Compound, Symmetry, Theory, g(EF) [per eV per atom]
L12 Pt₃Al, -, r2SCAN, 0.69
FeSnIrO₆, P3̄1c, r²SCAN+U, 0.25
Ca2Pd4Sn3, Cmce, r2SCAN, 0.39
LaInSnGe, Pmmm, r2SCAN, 0.48